evGW0@r2SCAN predicts that rhombohedral Cd₂O₆SbY [No. 146] has a theoretical smallest direct gap of 3.865 eV.

r2SCAN+SOC predicts that monoclinic ordered Y₃Zn₂Al₀.₅Ga₀.₅ [No. 12] has a density of states within about 0.4 eV of the Fermi level of 0.672 states/eV per atom.